Simulation summary

| Crystal | System | Functional | Remark | Result |
|---|---|---|---|---|
| gas-phase reaction AlEt2Cl + NH3 → AlEtCl(NH2) + C2H6 | - | PBE0-D3(BJ) | - | transition-state imaginary wavenumber (magnitude) 1444 cm-1; breaking N-H bond length in the transition state 1.330 Å; breaking Al-C bond length in the transition state 2.150 Å; r‡(C···H), forming 1.440 Å; r‡(Al···N), forming 1.902 Å |
| gas-phase reaction AsI3 + NH3 → AsI2(NH2) + HI | - | PBE0-D3(BJ) | - | transition-state imaginary wavenumber (magnitude) 226 cm-1; breaking N-H bond length in the transition state 1.508 Å; breaking As-I bond length in the transition state 3.954 Å; r‡(I···H), forming 1.758 Å; r‡(As···N), forming 1.886 Å |
| gas-phase reaction Rh(C5Me5)(cod) + NH3 → Rh(NH2)(cod) + C5Me5H | cod: 1,5-cyclooctadiene | PBE0-D3(BJ) | - | transition-state imaginary wavenumber (magnitude) 416 cm-1; breaking N-H bond length in the transition state 1.520 Å; breaking Rh-C bond length in the transition state 3.330 Å; r‡(C···H), forming 1.217 Å; r‡(Rh···N), forming 2.034 Å |
| gas-phase reaction Nb(N(CH3)2)5 → NbH(N(CH3)2)4 + CH3NCH2 | - | PBE0-D3(BJ) | - | TS imaginary mode frequency (absolute value) 109 cm-1; C-H bond length in the transition state (breaking bond) 2.041 Å; Nb-N bond length in the transition state (breaking bond) 2.648 Å; d(Nb–H) at the transition state for the incipient bond 1.809 Å |
| gas-phase reaction AlH2(EtCp) → AlH + cyclo[C(CH2CH3)CHCH2CHCH] | - | PBE0-D3(BJ) | a bond opens before this saddle, over an unknown barrier | TS imaginary mode frequency (absolute value) 419 cm-1; Al-C bond length in the transition state (breaking bond) 2.589 Å; Al-H bond length in the transition state (breaking bond) 1.857 Å; d(C–H) at the transition state for the incipient bond 1.297 Å |
| gas-phase reaction GaH2(NHMe) → GaH + MeNH2 | - | PBE0-D3(BJ) | - | transition-state imaginary wavenumber (magnitude) 1428 cm-1; breaking Ga-H bond length in the transition state 1.626 Å; breaking Ga-N bond length in the transition state 2.006 Å; r‡(N···H), forming 1.529 Å |
| gas-phase reaction Zr(NEt2)4 → Zr(NHEt)(NEt2)3 + C2H4 | - | PBE0-D3(BJ) | - | transition-state imaginary wavenumber (magnitude) 1065 cm-1; breaking C-H bond length in the transition state 1.686 Å; breaking N-C bond length in the transition state 1.523 Å; r‡(N···H), forming 1.165 Å |
| gas-phase reaction AlEt2Cl → AlHEtCl + C2H4 | - | PBE0-D3(BJ) | - | transition-state imaginary wavenumber (magnitude) 640 cm-1; breaking C-H bond length in the transition state 1.746 Å; breaking Al-C bond length in the transition state 2.122 Å; r‡(Al···H), forming 1.662 Å |
| gas-phase reaction Sr(OEt)2 → Sr(OH)(OEt) + C2H4 | - | PBE0-D3(BJ) | - | transition-state imaginary wavenumber (magnitude) 650 cm-1; breaking C-H bond length in the transition state 1.697 Å; breaking O-C bond length in the transition state 1.524 Å; r‡(O···H), forming 1.071 Å |
| gas-phase reaction TiCp(NMe2)3 + NH3 → Ti(NH2)(NMe2)3 + CpH | - | PBE0-D3(BJ) | - | transition-state imaginary wavenumber (magnitude) 1196 cm-1; breaking N-H bond length in the transition state 1.308 Å; breaking Ti-C bond length in the transition state 4.187 Å; r‡(C···H), forming 1.424 Å; r‡(Ti···N), forming 2.055 Å |
| gas-phase reaction TiCl3(NHiPr) → TiCl3(NH2) + propene | - | PBE0-D3(BJ) | - | transition-state imaginary wavenumber (magnitude) 1069 cm-1; breaking C-H bond length in the transition state 1.209 Å; breaking N-C bond length in the transition state 2.491 Å; r‡(N···H), forming 1.696 Å |
| the gas-phase reaction SnMe3(vinyl) → SnHMe3 + C2H2 | - | PBE0-D3(BJ) | - | transition-state imaginary wavenumber (magnitude) 304 cm-1; breaking C-H bond length in the transition state 1.261 Å; breaking Sn-C bond length in the transition state 3.329 Å; r‡(Sn···H), forming 1.924 Å |
| gas-phase reaction GaMe2(NHEt) → GaMe2(NH2) + C2H4 | - | PBE0-D3(BJ) | - | transition-state imaginary wavenumber (magnitude) 780 cm-1; breaking C-H bond length in the transition state 1.784 Å; breaking N-C bond length in the transition state 1.551 Å; r‡(N···H), forming 1.124 Å |
| the gas-phase reaction TaCl4(O2CH) → TaHCl4 + CO2 | - | PBE0-D3(BJ) | - | transition-state imaginary wavenumber (magnitude) 379 cm-1; breaking C-H bond length in the transition state 1.617 Å; breaking Ta-O bond length in the transition state 2.285 Å; r‡(Ta···H), forming 1.818 Å |
| gas-phase reaction ZnH(OiPr) → ZnH2 + Me2CO | - | PBE0-D3(BJ) | - | transition-state imaginary wavenumber (magnitude) 609 cm-1; breaking C-H bond length in the transition state 1.698 Å; breaking Zn-O bond length in the transition state 2.017 Å; r‡(Zn···H), forming 1.645 Å |
| gas-phase reaction Pb(NMe2)2 → PbH(NMe2) + MeN=CH2 | - | PBE0-D3(BJ) | - | transition-state imaginary wavenumber (magnitude) 730 cm-1; breaking C-H bond length in the transition state 1.674 Å; breaking Pb-N bond length in the transition state 2.487 Å; r‡(Pb···H), forming 1.980 Å |
| gas-phase reaction SiH3(NSi2H6) → SiH(NSi2H6) + H2 | NSi2H6: disilylamido | PBE0-D3(BJ) | - | transition-state imaginary wavenumber (magnitude) 1190 cm-1; shortest Si-H distance in the transition state (breaking bond) 1.522 Å; longest Si-H distance in the transition state (breaking bond) 1.672 Å; forming H-H bond length in the transition state 1.165 Å |
| the gas-phase reaction SiH2Br2 + NH3 → SiH2Br(NH2) + HBr | - | PBE0-D3(BJ) | - | transition-state imaginary wavenumber (magnitude) 118 cm-1; breaking N-H bond length in the transition state 1.237 Å; breaking Si-Br bond length in the transition state 3.474 Å; r‡(Br···H), forming 1.735 Å; r‡(Si···N), forming 1.794 Å |
| gas-phase reaction SiH3(NMe2) → SiH(NMe2) + H2 | - | PBE0-D3(BJ) | - | transition-state imaginary wavenumber (magnitude) 1230 cm-1; shortest Si-H distance in the transition state (breaking bond) 1.523 Å; longest Si-H distance in the transition state (breaking bond) 1.685 Å; forming H-H bond length in the transition state 1.170 Å |
| gas-phase reaction SiH3(OPh) → SiH2 + phenol | - | PBE0-D3(BJ) | - | transition-state imaginary wavenumber (magnitude) 1517 cm-1; breaking Si-H bond length in the transition state 1.652 Å; breaking Si-O bond length in the transition state 1.902 Å; r‡(O···H), forming 1.229 Å |
| gas-phase reaction MoHF5 → MoF4 + HF | - | PBE0-D3(BJ) | - | transition-state imaginary wavenumber (magnitude) 1017 cm-1; breaking Mo-H bond length in the transition state 1.696 Å; breaking Mo-F bond length in the transition state 2.070 Å; r‡(F···H), forming 1.282 Å |
| gas-phase reaction Cu(OiPr) → Cu(OH) + propene | - | ωB97M-V | - | transition-state imaginary wavenumber (magnitude) 1296 cm-1; breaking C-H bond length in the transition state 1.611 Å; breaking O-C bond length in the transition state 1.593 Å; r‡(O···H), forming 1.108 Å |
| the gas-phase reaction Rh(hfac)(C2H4)2 + H2 → RhH(C2H4)2 + Hhfac | hfac: hexafluoroacetylacetonato | PBE0-D3(BJ) | - | transition-state imaginary wavenumber (magnitude) 958 cm-1; transition-state H-H bond length (bond being broken) 1.031 Å; breaking Rh-O bond length in the transition state 3.068 Å; r‡(O···H), forming 1.245 Å; r‡(Rh···H), forming 1.658 Å |
| gas-phase reaction Ir(MeCp)(chd) + H2 → IrH(chd) + MeCpH | chd: 1,3-cyclohexadiene | PBE0-D3(BJ) | - | transition-state imaginary wavenumber (magnitude) 575 cm-1; transition-state H-H bond length (bond being broken) 1.835 Å; breaking Ir-C bond length in the transition state 2.420 Å; r‡(C···H), forming 1.711 Å; r‡(Ir···H), forming 1.607 Å |
| gas-phase reaction WF6 + H2O → WF5(OH) + HF | - | PBE0-D3(BJ) | - | transition-state imaginary wavenumber (magnitude) 374 cm-1; breaking O-H bond length in the transition state 1.309 Å; breaking W-F bond length in the transition state 2.220 Å; r‡(F···H), forming 1.056 Å; r‡(W···O), forming 2.028 Å |
| gas-phase reaction SiH3(NiPr2) + NH3 → SiH3(NH2) + HNiPr2 | - | PBE0-D3(BJ) | - | transition-state imaginary wavenumber (magnitude) 1260 cm-1; breaking N-H bond length in the transition state 1.335 Å; breaking Si-N bond length in the transition state 1.894 Å; r‡(N···H), forming 1.242 Å; r‡(Si···N), forming 2.052 Å |
| the gas-phase reaction Sb(SiMe3)3 + NH3 → Sb(SiMe3)2(NH2) + SiHMe3 | - | PBE0-D3(BJ) | - | transition-state imaginary wavenumber (magnitude) 790 cm-1; breaking N-H bond length in the transition state 1.184 Å; breaking Sb-Si bond length in the transition state 3.603 Å; r‡(Si···H), forming 2.019 Å; r‡(Sb···N), forming 2.182 Å |
| the gas-phase reaction InMe2(OiPr) + H2O → InMe(OH)(OiPr) + CH4 | - | PBE0-D3(BJ) | - | transition-state imaginary wavenumber (magnitude) 1375 cm-1; breaking O-H bond length in the transition state 1.240 Å; breaking In-C bond length in the transition state 2.416 Å; r‡(C···H), forming 1.419 Å; r‡(In···O), forming 2.183 Å |
| gas-phase reaction Sc(Me-amd)Cp2 → Sc(CH3)Cp2 + CH3NCNCH3 | Me-amd: N,N'-dimethylacetamidinate | PBE0-D3(BJ) | a bond opens before this saddle, over an unknown barrier | TS imaginary mode frequency (absolute value) 312 cm-1; length of the breaking C-C bond at the TS 2.305 Å; Sc-N bond length in the transition state (breaking bond) 3.892 Å; d(Sc–C) at the transition state for the incipient bond 2.302 Å |
| gas-phase reaction WBr5 + NH3 → WBr4(NH2) + HBr | - | PBE0-D3(BJ) | spin-orbit coupling is treated only roughly | transition-state imaginary wavenumber (magnitude) 551 cm-1; breaking N-H bond length in the transition state 1.448 Å; breaking W-Br bond length in the transition state 3.414 Å; r‡(Br···H), forming 1.577 Å; r‡(W···N), forming 2.006 Å |
| gas-phase reaction TiCp2Me2 + H2O → TiCp2Me(OH) + CH4 | - | PBE0-D3(BJ) | - | transition-state imaginary wavenumber (magnitude) 1065 cm-1; breaking O-H bond length in the transition state 1.193 Å; breaking Ti-C bond length in the transition state 2.495 Å; r‡(C···H), forming 1.387 Å; r‡(Ti···O), forming 2.259 Å |
| gas-phase reaction AsH2(OH) → AsH + H2O | - | PBE0-D3(BJ) | - | transition-state imaginary wavenumber (magnitude) 1505 cm-1; breaking As-H bond length in the transition state 1.660 Å; breaking As-O bond length in the transition state 2.054 Å; r‡(O···H), forming 1.273 Å |